Density: theory against experiment

### NpCl4 (I41/amd)
| source | value | notes |
|---|---|---|
| lab | 4.92 g/cm³ | given as specific gravity |
| lab | 4.95 g/cm³ | - |
| DFT-r2SCAN | 4.78 g/cm³ | calculated |
| DFT-PBEsol | 5.003 g/cm³ | calculated |
| r²SCAN+rVV10 | 4.92 g/cm³ | calculated |
| r²SCAN+U | 4.77 g/cm³ | calculated |

### La2ZrS5 (Pnma)
| source | value | notes |
|---|---|---|
| lab | 5.05 g/cm³ | - |
| lab | 5.065 g/cm³ | X-ray |
| DFT-r2SCAN | 4.95 g/cm³ | calculated |
| r²SCAN+rVV10 | 5.02 g/cm³ | calculated |

### B2 RuAl (Pm-3m)
| source | value | notes |
|---|---|---|
| lab | 7.95 g/cm³ | B2 |
| DFT-PBEsol | 8.066 g/cm³ | calculated |
| DFT (LDA) | 8.232 g/cm³ | calculated |
| DFT-r2SCAN | 8.019 g/cm³ | calculated |
| r²SCAN+rVV10 | 8.07 g/cm³ | calculated |
| DFT-PBE | 7.849 g/cm³ | calculated |

### alpha-LiIO3
| source | value | notes |
|---|---|---|
| lab | 4.5 g/cm³ | α, hexagonal, 293 K |
| r²SCAN+U | 4.52 g/cm³ | calculated |
| r²SCAN+D4 | 4.63 g/cm³ | calculated |
| DFT-r2SCAN | 4.52 g/cm³ | calculated |
| DFT-PBEsol | 4.717 g/cm³ | calculated |
| DFT-PBE | 4.333 g/cm³ | calculated |